| crystal | symmetry | theory | result |
|---|---|---|---|
| ZnFeSiO4 | Cmcm, no. 63 | r2SCAN+U | elastic constant C44 68.7 GPa; elastic constant C55 33.6 GPa; elastic constant C66 51.7 GPa |
| CaNiF6 | R-3, no. 148 | r2SCAN+U | elastic constant C11 49.1 GPa; elastic constant C12 4.0 GPa; elastic constant C13 22.9 GPa; elastic constant C33 68.6 GPa; elastic constant C44 35.8 GPa; elastic constant C14 -15.1 GPa |